DFT results

Q: What does r2SCAN meta-GGA give for the In<sub>3</sub>Rh<sub>2</sub>(0001) surface in P-3m1 (5.5 Å film)?
A: The density of states within about 0.2 eV of the Fermi level is 0.461 states/eV per atom.

Task: estimate the r2SCAN meta-GGA result for the Rh<sub>5</sub>ZrSc<sub>4</sub>(110) surface in P4/mmm (4.5 Å film).
Answer: mean distance to the nearest neighbour 2.651 Å, distance between the film's outermost nuclei 2.389 Å and shortest distance between two atoms 2.646 Å

Q: What does mBEEF give for the RuTlCs<sub>2</sub>F<sub>6</sub>(110) surface in Fm-3m (13.0 Å film)?
A: The net moment is 0.10 μB per atom.

Task: estimate the r2SCAN meta-GGA result for Ru2Si in Pnma.
Answer: density of states within about 0.4 eV of the Fermi level 0.742 states/eV per atom

Q: What does r2SCAN meta-GGA give for a neutral Ir vacancy in HfZrIr4Zn2 in P4/mmm (32-atom cell)?
A: The mean outward shift of the defect site's first shell of neighbours is -0.071 Å and the largest shift of a host atom is 0.124 Å.

Task: estimate the HSE06 hybrid DFT result for Sr<sub>6</sub>Te<sub>4</sub>SSe in C2/m.
Answer: volume 34.7 Å³ per atom

Task: estimate the HSE06 hybrid DFT result for Hg replacing In (next to 6 Cu and 6 In) in InCu in C2/m (1 in 15).
Answer: substitution energy -0.03 eV

Q: What does r2SCAN meta-GGA give for the In<sub>3</sub>Mg<sub>8</sub>(110) surface in C2/m (8.1 Å film)?
A: The surface energy is 0.79 J/m².